At the revPBE level, As3BrCa6Cl2 (space group P31m, No. 157) (remark: doubtful: it includes the strain energy of another functional's geometry) shows a mixing energy relative to Ca2AsCl and Ca2AsBr in the P3m1 structure of 1.727 meV/atom.